Simulation summary

## α-cristobalite SiO2(101) with 4.9 Q³ silanols/nm², N atom (in C6H17HfN2O2; bonded to 2 C and Hf; one of 2 alike) of the adsorbed product of the step O-Hf(NEtMe)3* + H2O2 → O-Hf(NEtMe)2(OOH)* + HNEtMe (earlier: Hf(NEtMe)4 binds at O-H and loses NEtMe as HNEtMe), surface coverage 0.61 nm⁻²
r2SCAN+rVV10 results
remark: the product may have lower forms
shortest bond length N-C: 1.45 Å
longest bond length N-C: 1.46 Å
bond length N-Hf: 2.00 Å
height above the adsorbate-free surface's top heavy atom: 2.6 Å

## bare amorphous HfO2, etch step (*Br)2(*O)2HfBr2 → the surface without it + HfBr4(g) (HfBr4 leaving; once the site has reacted with 4 HBr), 1.19 nm² cell
r2SCAN+rVV10 results
remark: not checked against measurements; one patch of a glass that a learned potential made; other bonds change too
reaction energy (to the separated products): 2.34 eV
desorption energy of the gaseous product: 1.98 eV

## second TS on the Si-N cleavage pathway for the reaction between OH⁻ and the silicon nitride model cluster Si(NHSiH3)2(NH2)-NH2 (solvent: water), 3 further explicit waters, etchant at 1 mol/L, associative path; at this point: H transfer
B3LYP-D4/C-PCM results
Si-N distance (bond to the leaving group): 1.911 Å
magnitude of the imaginary frequency: 1016 cm-1

## reaction 1/2 [RhCl(CO)2]2(g) + 1/4 [AlH(CH3)2]2(g) → Rh(s) + 1/2 Al(CH3)Cl2(g) + 2 CO(g) + 1/2 CH4(g)
rev-vdW-DF2 results
remark: this method missed its lab check, putting depositions too far uphill
electronic reaction energy: 0.32 eV
reaction free energy with each gas at 1 bar (200 °C): -1.26 eV
reaction free energy with each gas at 1 bar (300 °C): -1.57 eV
reaction free energy with each gas at 1 bar (400 °C): -1.87 eV

## Re on Mo's site beside an adatom of H in free-standing monolayer 2H-MoSe2
dielectric-dependent range-separated hybrid r2SCAN results
most stable charge with Fermi level in mid gap: 0.00 e
highest stable charge: 2 e
lowest stable charge: 0.00 e

## gas-phase dissociation AlMe2(NHtBu)⁻ → AlMe2⁻ + NHtBu
ωB97M-V//ωB97X-D3(BJ) results
remark: not checked against measurements; the ion is at best metastable
dissociation energy at 0 K: 3.19 eV

## Cu interstitial in a-HfO2, defect charge +1, ensemble average over cells
DFT (r2SCAN) results
remark: a learned potential made the glass
Bader charge of Cu (at the start of migration): 0.70 e
net spin moment (at the start of migration): 0 μB
distance from Cu to its nearest atom (at the start of migration): 1.88 Å
strain energy of the glass (at the start of migration): 0.52 eV

## pristine W(110), reaction C6H6 → C6H5* + H* (by C-H scission), 1.13 nm² slab cell, gas phase at 10 Pa
transition-state theory on r2SCAN+rVV10 results
remark: this method missed its lab check on sticking probabilities; assumes that the H is carried off
log10 of the net rate per site in s⁻¹, ignoring competing reactions (150 °C): 4.0
log10 of the net rate per site in s⁻¹, ignoring competing reactions (250 °C): 4.4
log10 of the net rate per site in s⁻¹, ignoring competing reactions (350 °C): 4.4
log10 of the net rate per site in s⁻¹, ignoring competing reactions (450 °C): 4.3

## gaseous RuCl2(CO)3, name: tricarbonyldichlororuthenium
ωB97X-D3(BJ) results
Hirshfeld charge on the Ru atom: 0.40 e
Hirshfeld charge on each Cl atom: -0.29 e
least positive Hirshfeld charge on one carbonyl ligand: 0.05 e
most positive Hirshfeld charge on one carbonyl ligand: 0.07 e

## gas-phase negative ion formation via e⁻ + MoO2Cl2(AsH3) → MoO2Cl(AsH3)⁻ + Cl
PBE0-D3(BJ)//ωB97X-D3(BJ) results
remark: not checked against measurements; a ground state's spin is unsure
thermochemical threshold energy at 0 K: 1.63 eV

## a-InGaZnO4 (low density, 4.75 g/cc), Ga atom (bonded to 4 O; 3.10 Å from the defect) at interstitial H (charge +1; as a hydroxyl; nearest metals Ga at 2.2 Å, Zn at 2.3 Å, Zn at 2.4 Å, In at 3.1 Å and Ga at 3.1 Å)
HSE06 on r2SCAN geometries results
remark: such values missed their lab check; a learned potential made the glass; includes a lasting rearrangement of the glass; the sign means little, as η is near 1
quadrupole coupling C_Q of ⁷¹Ga: 15.0 MHz

## hexagonal cadmium sulfide (CdS) [P63mc, No. 186], extrinsic stacking fault (ESF) on (0001)
DFT (r2SCAN) results
expansion normal to the fault: 0.017 Å
step in an electron's potential energy across the fault (going towards the cation face): -0.118 eV

## gas-phase reaction RuCp2 + C6H5OH → Ru(OC6H5)Cp + CpH, second reactant: a molecular model of a phenolic hydroxyl; surface modeled: an oxidised carbon mask, or a resist
PBE0-D3(BJ)//ωB97X-D3(BJ) results
remark: not checked against measurements; the new group bends back onto the metal, which a surface may not allow
reaction enthalpy at 298 K: 230.2 kJ/mol

## the gas-phase reaction TiCp(NMe2)3 → Ti(NMe2)3 + Cp
a collision-limit estimate on ωB97M(2)//PBE0-D3(BJ) results
remark: not checked against measurements
log10 of an upper bound on the high-pressure rate constant in s⁻¹ (200 °C): -19.3
log10 of an upper bound on the high-pressure rate constant in s⁻¹ (300 °C): -12.3
log10 of an upper bound on the high-pressure rate constant in s⁻¹ (400 °C): -7.5

## gas-phase dissociative electron attachment e⁻ + RhCp(C2H4)2 → RhCp(C2H4)⁻ + C2H4
ωB97M-V//ωB97X-D3(BJ) results
remark: not checked against measurements
thermochemical threshold energy at 0 K: 0.53 eV

## monoclinic gallium oxide, sulfur substituting for oxygen, at the 4i position with 3 Ga nearest neighbours at 1.91 Å on average
hybrid DFT (HSE06) results
remark: the host's gap may be too narrow
transition level above valence band (+2/0): 1.56 eV
transition level below conduction band (+2/0): 2.66 eV

## pristine Mo(110), reaction MoO2Cl2 → MoOCl2* + O* at a full inhibitor layer of pyrrole (bound by pyrrole → C4H4N* + ½ H2; 4.6 per nm²), surface cell area 1.54 nm²
r2SCAN+rVV10 results
remark: not checked against measurements; from a constrained structure, not a true saddle; the inhibitors move aside, over an unknown barrier; the top may be a constrained point on the way into the layer
transition-state energy (relative to the separated reactants): -0.52 eV
shift of the transition-state energy by the inhibitor (inhibited less uninhibited surface, each at its best site): 4.64 eV

## clean copper (111) surface, ordered monolayer of the phosphonic acid C18H39O3P (R-PO(OH)2 → RPO3H* + ½ H2, R = octadecyl), 3.64 molecules per square nanometre, with 1 in the computational cell
rev-vdW-DF2 results
remark: not checked against measurements
reaction energy per molecule (from the uncoated surface and the gas, negative if favourable): -2.74 eV
reaction energy per area (from the uncoated surface and the gas, negative if favourable): -10.0 eV/nm²
work function of the uncoated surface: 5.07 eV

## gas-phase reaction e + HfCl4(CO) → HfCl3(CO) + Cl⁺ + 2e
ωB97M-V//ωB97X-D3(BJ) results
remark: not checked against measurements
thermochemical threshold energy at 0 K: 17.70 eV

## CH2CCHC(CH2)O/ScSi(010) (Sc/Si-terminated, axis convention c < a < b)
optB88-vdW//rev-vdW-DF2 results
remark: the same calculation in rev-vdW-DF2 missed its lab check
formation energy (against CH4(g), H2O(g) and H2(g)): 3.75 eV

## reaction WH2Cl2(g) + e⁻ → WHCl2⁺(g) + H⁻(g) + e⁻
PBE0-D3(BJ)//ωB97X-D3(BJ) results
remark: not checked against measurements
thermochemical threshold energy at 0 K: 10.35 eV

## monoclinic P21/c ZrO2 with 9.38% cation-site Ba doping and 4.69% of O sites vacant for charge compensation, zero pressure, one Zr29Ba3O61 SQS
hybrid DFT (HSE06) results
remark: not checked against measurements
shortest edge of the pseudocubic cell: 5.181 Å
middle edge of the pseudocubic cell: 5.278 Å
longest edge of the pseudocubic cell: 5.365 Å

## CH3CN adsorbate on the Co/Si-terminated CoSi(100) facet
rev-vdW-DF2 results
shortest bond from adsorbate C to surface Co: 1.88 Å
shortest bond from adsorbate N to surface Si: 1.85 Å
shortest bond from adsorbate N to surface Co: 2.05 Å
C-H bond length within the adsorbate: 1.10 Å
C-C bond length within the adsorbate: 1.47 Å
C-N bond length within the adsorbate: 1.25 Å

## an extra Li atom in amorphous ZnSnO3, Fermi level at mid-gap
r2SCAN+rVV10 on r2SCAN geometries results
remark: not checked against measurements; a learned potential made the glass
most stable charge state: 1 e

## 2H-aluminum nitride, silicon substituting for nitrogen, charge 0, spin 1/2, about C1 symmetry, nucleus: Al with 3 N at 1.87 to 1.88 Å and 1 Si at 2.22 Å, 2.22 Å from the atom with the most spin
DD-PBE0 on HSE06 geometries results
quadrupole coupling eQVzz/h of ²⁷Al: -2.30 MHz
net spin on the atom (in its Voronoi cell): 0.011 electrons

## 3-atom Pd cluster on clean beta-phase Mo2N(001), most stable horizontal arrangement
DFT (PBEsol) results
shortest Pd-Pd distance within the cluster: 2.72 Å
shortest distance to a surface N atom: 2.06 Å
net Bader charge on the cluster: -1.12 e
net Hirshfeld spin moment on the cluster: 0.0 μB
adhesion energy against the free cluster frozen in this shape (positive if bound): 10.01 eV

## interstitial O in amorphous In-Ga-Zn oxide (In:Ga:Zn = 1:2:1), at a site where it rests at charge 0 as a peroxide ion, with O bonded to Zn at 2.03 Å, In at 2.17 Å, and O bonded to In at 2.18 Å, In at 2.25 Å, In at 2.52 Å
HSE06 (relaxed in HSE06) results
remark: a learned potential made the glass; not checked against measurements, and a related check on crystals missed; one site in one model
transition level below conduction band (0/-1): 1.24 eV
transition level below conduction band (-1/-2): 1.67 eV
transition level above valence band (0/-2): 1.31 eV
transition level above valence band (0/-1): 1.52 eV
transition level above valence band (-1/-2): 1.10 eV

## the gas-phase reaction Hf(nBu)Cl3 → HfCl3 + nBu
a collision-limit estimate on r2SCAN-D4//PBE0-D3(BJ) results
remark: not checked against measurements
log10 of an upper bound on the high-pressure rate constant in s⁻¹ (200 °C): -12.1
log10 of an upper bound on the high-pressure rate constant in s⁻¹ (300 °C): -6.6
log10 of an upper bound on the high-pressure rate constant in s⁻¹ (400 °C): -2.7

## SiIOH* dissociation to SiOH* + I* over the hexagonal MoSi2(10-11) surface with Si termination
rev-vdW-DF2 results
remark: this method missed its lab check; the saddle has no imaginary mode on a rigid slab; the barrier may be too low, as DFT didn't follow the whole path
activation barrier from the adsorbed reactant: 0.41 eV

## solution-phase [Ti(H2O)7]⁴⁺ in H2O, capped trigonal prismatic, singlet
ωB97M-V/SMD//B3LYP-D4 with 12 explicit outer waters results
mean total intrinsic atomic orbital charge on the outer waters: 1.32 e

## the aqueous cleavage of the Si-N bond of Si(OH)3-N(SiH3)2 (a cluster model of silicon nitride) by HF2⁻ with NH4⁺, 3 further explicit waters, etchant at 1 mol/L, its parts already together, associative path
B3LYP-D4/C-PCM results
remark: this method missed its lab check; ωB97M-V's Si-N barriers are far below those from measured etch rates
Gibbs energy rise at 25 °C (between the two points that set ωB97M-V's barrier): 85.4 kJ/mol

## amorphous In-Zn-O with In:Zn = 1:3, O atom (bonded to 1 In and 3 Zn; 3.78 Å from the defect) at an O vacancy holding one H (charge -1; as H on metal; the missing O was bonded to 1 In and 3 Zn; nearest metals Zn at 1.5 Å, Zn at 1.8 Å, In at 2.0 Å, Zn at 2.5 Å and Zn at 3.1 Å)
LAK on r2SCAN geometries results
remark: such values missed their lab check; a learned potential made the glass; it may ionize in a larger cell; metals trap two of the electrons, and in HSE06 such forms are almost never as stable as charge +1
quadrupole coupling C_Q of ¹⁷O: 1.87 MHz